Computed values

Formula; Space group; System; Theory; Remark; Maximum zone-center phonon frequency (no LO-TO splitting) [cm^-1]
PbBaI; R3̄m; -; vdW-DF-cx; without LO-TO splitting; 120
AgSbS₁₆F₆; C2/c; at 1.5 GPa; r2SCAN+D3(BJ); without LO-TO splitting; 650